Computed values

| formula | case | theory | remark | deformation energy of the surface [eV] | deformation energy of the adsorbate [eV] | interaction energy of the deformed adsorbate and surface [eV] | nonlocal dispersion term of the adsorption energy [eV] | zero-point energy change on adsorption [eV] | highest harmonic wavenumber of the adsorbate [cm-1] |
|---|---|---|---|---|---|---|---|---|---|
| SiH2Cl2 adsorbed on amorphous SiO2 (OSiMe3: 2.1 nm⁻², OH: 2.1 nm⁻²) | molecular adsorption, coverage 0.69 nm⁻² | r2SCAN+rVV10 | distant slab atoms move, so it may depend on the cell's size; one small patch, and a learned potential made the glass; the surface is metastable, as it has a lower form | 0.05 | 0.01 | -0.53 | -0.26 | 0.02 | 2299 |
| C2H4 on amorphous Al2O3 (7.2 F per nm²) | molecular adsorption, coverage 0.90 nm⁻² | r2SCAN+rVV10 | one small patch, and a learned potential made the glass; the surface is metastable, as it has a lower form | 0.23 | 0.01 | -1.00 | -0.17 | 0.07 | 3223 |